Formula; System; Method; Remark; a [Å]
ZB GaN containing 25% calcium and 25% hafnium (cation basis); zero external stress, random alloy modelled by one Ga24Ca12Hf12N48 SQS; r2SCAN; not checked against measurements; 4.799